crystal; space group; case; method; remark; EA [eV]
Sc3AlN4; Pmmn; (010) surface, 11.1 Å film; GGA-PBEsol; -; 3.5
MnTe2S6; No. 12; 2D sheet, 1 layer; r²SCAN; -; 5.6
magnesium telluride; No. 166; 2D sheet, 2 layers; HSE06+D3; -; 2.9
CaTlSCl; No. 160; 2D sheet, 3 layers; LDA; doubtful; 7.0
KHI2 (100) surface; No. 140; 7.9 Å film; HSE; -; 1.8
InGa4AlSb6 (010) surface; No. 8; 19.6 Å film; r²SCAN+D4; -; 3.8
Sr2SnS3 (001) surface; No. 15; 7.9 Å film; GGA-PBEsol; -; 1.7
NbCuTe2 (010) surface; No. 11; 7.5 Å film; r²SCAN+SOC; -; 4.2
NiTaO4 (110) surface; No. 109; 4.6 Å film; N12-SX; -; 5.7
InSbGeTe4; No. 160; 2D sheet, 2 layers; SCAN; doubtful; 4.4
potassium polonide (111) surface; No. 225; 4.8 Å film; HSE12; -; 1.4
magnesium orthovanadate (0001) surface; No. 166; 13.7 Å film; HSE; -; 5.0
CdHg2SeTe2; Cmc21; (100) surface, 20.2 Å film; HSE; -; 4.5
ZnAlPS; -; (11-20) film, about 13 Å thick (on the ordered crystal's own axes), with Sb for the outermost P; LDA; -; 4.1
ZrSnS4; No. 26; 2D sheet, 1 layer; HSE06+D3; -; 6.1
NaHClBr (010) surface; No. 8; 4.4 Å film; PBEsol+D3(BJ); -; 2.1
RbScTe2 (11-20) surface; No. 166; 4.3 Å film; LDA; -; 3.3
Ba2MgAsSb; -; slab model of the (100) surface, about 10 Å thick (on the ordered crystal's own axes); HSE; -; 2.5
Si2CGe; Fmm2; (100) surface, 7.0 Å film; GGA-PBEsol; -; 4.3
chalcopyrite cadmium silicon phosphide (110) surface; -; 14.0 Å film; HSE; -; 4.1
K2BC3N3; Fdd2; (010) surface, 10.0 Å film; HSE; -; 1.0
SiTe; C2; sheet, 3 layers; LDA; -; 3.8
La2WN4 (010) surface; No. 70; 5.3 Å film; r²SCAN; -; 3.0
In5N2PAs2 (11-20) surface; No. 160; 7.9 Å film; r²SCAN+SOC; -; 4.5